Simulation summary

compound  space group  theory  average imaginary part of the interband relative permittivity (800–2500 nm)
CaRu2Ga3  P6/mmm, #191  r2SCAN  27
Sr2CaAuN  P4/mmm, #123  r²SCAN+rVV10  15
ZrPd4In3  P4/mmm, #123  r2SCAN  25
KMg3In2  Immm  r2SCAN  22
VRu2Zn  Cmcm, #63  r2SCAN  40
Ti3Co2Sn3  P-62m, #189  r2SCAN  38
Ti5Fe4Al  P4/mmm  r2SCAN  36
Th2OsAg  P2_1/m, #11  r2SCAN  39
Mo2GaB  P6_3/mmc, #194  r2SCAN  18
Mo2N (dimolybdenum nitride)  P6_3/mmc, #194  r2SCAN  19
Pd5P  C2/m, #12  r2SCAN  38
Zr2Pt9Ga  P4/mmm  r2SCAN  26
Pt3Au5  P2/m  r2SCAN  32
InZr4S8  R-3m, #166  r²SCAN+rVV10  3.8
Rh2Ta9S6  P-62m, #189  r2SCAN  26
Y2RuSn  P4/mmm, #123  r2SCAN  29
MgGaGe  R-3m, #166  r2SCAN  30
LaHf2CuP4  Cmcm, #63  r2SCAN  12
ScHf2Te4  C2/m  r²SCAN+rVV10  14
CuAu5Si  P4/mmm, #123  r2SCAN  30
La3ZrAl8  R3m  r2SCAN  49
CoPtGa2  P4/mmm, #123  r2SCAN  17
SrHf2S4  Cmcm, #63  r2SCAN  9.6
MgAu6  P4/mmm  r2SCAN  28
CaLa2As2  P4/mbm, #127  r²SCAN+rVV10  13
Cu2ScTe3  C2/m, #12  r²SCAN+rVV10  10
YSc2In  Immm, #71  r2SCAN  31
HfZr4Zn3  P4/mmm, #123  r2SCAN  35
NbNiCu  Imm2  r2SCAN  32
Hf2FeAl3  R-3m, #166  r2SCAN  32
ScRu3Ga2  Cmmm  r2SCAN  28
PdAgZn2  P4/mmm, #123  r2SCAN  12